Computed values

Q: What does r²SCAN give for Heusler MgPd2In?
A: The mismatch between the filled Pd d states and copper's is 0.20 eV.